Simulation summary

compound  symmetry  functional  lowest optical-branch frequency at the BZ center (negative for an imaginary mode) [1/cm]
rhombohedral RbBrCl2  R-3m, #166  r²SCAN  60.75